First-principles data

An O atom (bonded to 2 In and 1 Ga; 3.91 Å from the defect) at an O vacancy holding two H (charge +2; as one H on metal and a hydroxyl; the missing O was bonded to 1 In, 1 Ga and 2 Zn; nearest metals Zn at 2.0 Å, Zn at 2.0 Å, In at 2.2 Å, Ga at 2.4 Å and Zn at 3.4 Å) in amorphous In-Ga-Zn oxide (In:Ga:Zn = 1:1:2) was studied in LAK on r2SCAN geometries (remark: such values missed their lab check; a learned potential made the glass), where its ¹⁷O NMR quadrupolar coupling parameter C_Q equals 5.28 MHz.
Within PBEsol ΔSCF on r2SCAN+rVV10 geometries, a C atom (in CH3; bonded to 3 H, and to Zn of the surface) of the adsorbed product of the step GaMe3 → GaMe2* + Me* on clean wurtzite ZnO(101̄0) (surface coverage 0.75 nm⁻²) (remark: its lab check passed, but had no case like this; the product may have lower forms) is found to have a BE(C 1s) relative to E_vac of the surface prior to adsorption (single-line experimental calibration) of 287.89 eV.
Within RPBE on r2SCAN geometries, Os on Zr's site in ZrB2 [P6/mmm] (remark: not checked against measurements; may not be converged with the cell's size) is found to have a dissolution energy of Os with elemental bulk Os and Zr as reference states of 4.96 eV.
The reaction Si-O + H2S → Si-SH + H-O of one molecule with one Si-O bond in amorphous SiOCN containing 11 atomic percent hydrogen (modeled as Si₄₀O₄₀N₁₈C₁₀H₁₄) (initial state with the molecule next to one 1.63 Å bond chosen for a low-lying TS, where the attacked Si has 4 O neighbors and the leaving O has 2 Si, at 144° to that bond) was studied in r2SCAN+rVV10 (remark: the glass is a bond-switching model), where its QTAIM charge of the attacked Si center equals 3.26 e, its Bader charge of the leaving oxygen equals -1.63 e, its Bader charge of the molecule-derived S equals 0.02 e and its Bader charge q(H) of the transferred atom equals 0.00 e.
Within HSE06 on r2SCAN+rVV10 geometries, polar Pca2₁ ZrO₂ containing In on 6.25% of cation sites together with compensating O-site vacancies on 1.56% of O sites ((001) epitaxial film, biaxial strain of 0%, alloy modelled by one Zr₃₀In₂O₆₃ SQS, spatially uniform switching where the spacer layers turn polar and the polar layers turn into spacers) is found to have a calculated E_gap (at the transition state) of 5.12 eV.
Within r²SCAN, an O atom (bonded to 3 Ga at 1.86 to 1.94 Å) in amorphous Ga2O3 (defect-free, quenched sample 7) (remark: such values missed their lab check; a learned potential made the glass) is found to have a ¹⁷O NMR quadrupolar coupling parameter C_Q of 5.12 MHz and a η (EFG) of 0.48.
aqueous OH⁻ attack on the Si-H bond of Si(SiH₃)F₂-H, a cluster model of silicon, in the presence of N(CH₃)₄⁺ (with 3 extra water molecules treated explicitly, 1 mol L⁻¹ preassembled etchant, via an associative pathway) was studied in B3LYP-D4/C-PCM (remark: this method missed its lab check; another path, with a much lower barrier, may be taken instead), where its ΔG(lower → upper point) at T = 25 °C using the barrier-determining pair from ωB97M-V equals 71.6 kJ/mol.
gaseous Mg(NCO)2 (name: bis(isocyanato)magnesium) was studied in binary-encounter-Bethe (BEB) theory on Hartree-Fock orbitals with an ωB97M-V threshold (remark: this method missed its lab check), where its maximum of the total ionization cross section σ_ion(E) for electron collisions equals 10.9 Å².
Within HSE06 ΔSCF on r2SCAN geometries, the Ca–S complex (Ca_Ga–S_N) in GaN (charge 0, atom: Ga with 3 N at 1.91 to 1.93 Å and 1 S at 2.23 Å, 2.2 Å from the defect) (remark: such values missed their lab check, which had only other elements) is found to have a Ga 2p binding energy shift with respect to the pristine bulk of 0.38 eV.
Within transition-state theory with Eckart tunneling on PW6B95-D3(BJ)//ωB97X-D3(BJ), the gas-phase protolysis PtH(CH3)(cod) + H2 → PtH2(cod) + CH4 (cod: 1,5-cyclooctadiene) (remark: the same calculation in ωB97M-V missed its lab check on rates) is found to have a log10 of the bimolecular rate constant in cm³/(molecule·s) at 100 °C (high-pressure limit) of -28.5, a log10 of the bimolecular rate constant in cm³/(molecule·s) at 200 °C (high-pressure limit) of -25.1, a log10 of the bimolecular rate constant in cm³/(molecule·s) at 300 °C (high-pressure limit) of -22.9 and a log10 of the bimolecular rate constant in cm³/(molecule·s) at 400 °C (high-pressure limit) of -21.4.
Within r2SCAN on HSE06 geometries, the C–Ca complex (C_O–Ca_Hf) in m-HfO₂ (charge -1, spin 1/2, on the O site with 3 Hf at a mean 2.08 Å, about C1 symmetry, nucleus: Ca with 6 O at 2.20 to 2.41 Å, part of the defect, 2.93 Å from the atom with the most spin) is found to have a quadrupole coupling constant e²qQ/h of ⁴³Ca of -3.93 MHz and a spin-up minus spin-down electron count in the atom's Voronoi cell of -0.001 electrons.
Within GGA-PBEsol, polar orthorhombic (Pca21) Hf₀.₅Zr₀.₅O₂ with Ba on 3.12% of the cation sites and W on 3.12% of the cation sites (mechanically free, single Hf₁₅Zr₁₅BaWO₆₄ SQS, monodomain, long axis as 1, polarization as 3, sign of P taken from the fluorite reference) (remark: not checked against measurements) is found to have an e33 piezoelectric coefficient of -1.70 C m⁻², an e31 piezoelectric coefficient of -2.35 C m⁻², an e32 piezoelectric coefficient of -1.67 C m⁻², an e15 piezoelectric coefficient of -0.31 C m⁻² and an e24 piezoelectric coefficient of 0.77 C m⁻².
A Ga atom (bonded to 4 O; to 5 O without the defect; 3.99 Å from the defect) at an O vacancy holding one H (charge -1; as H on metal; the missing O was bonded to 1 In and 2 Ga; nearest metals Ga at 1.7 Å, Ga at 1.9 Å, In at 1.9 Å, In at 3.2 Å and In at 3.3 Å) in amorphous ternary oxide containing indium and gallium in a mole ratio of 2 to 1 was studied in LAK on r2SCAN geometries (remark: such values missed their lab check; a learned potential made the glass; it may ionize in a larger cell; metals trap two of the electrons, and in HSE06 such forms are almost never as stable as charge +1), where its quadrupole interaction constant C_Q of the ⁷¹Ga nucleus equals -15.5 MHz.
Zn-site Na (Na_Zn) in MgZn₃Se₄ [P4̄3m] (alloy with ordered site occupancies) was studied in HSE (remark: a lower state may be missing; a further charge may be stable; not checked against measurements), where its lower end of the stable charge-state range equals -1 e.
Within r²SCAN, P21/c HfO₂ with 6.25% of the cations replaced by Nd, charge-balanced by O vacancies at 1.56% site concentration (on a (001) polar-phase template at -2% epitaxial strain, in its own energetically favored orientation, one Hf₃₀Nd₂O₆₃ quasirandom configuration) (remark: not checked against measurements) is found to have an energy difference from the polar Pca2_1 film, E − E_film(Pca2_1) of -26.0 meV per formula unit.
Ti-site Sc (Sc_Ti) in Ti₃SiC₂ [P6₃/mmc] (most favorable crystallographically distinct site) was studied in RPBE on r2SCAN geometries (remark: not checked against measurements), where its dissolution energy of Sc with elemental bulk Sc and Ti as reference states equals 0.59 eV.